First-principles data

When Br$_{4}$I$_{2}$MoSc in Pmma (element: I) is calculated with r2SCAN+U+rVV10, the field gradient Vzz at I is -43.64 10²¹ V/m², the asymmetry η of the gradient at I is 0.33, the quadrupole coupling of ¹²⁷I is 726.1 MHz and the frequency of ¹²⁷I's highest NQR line is 213.5 MHz.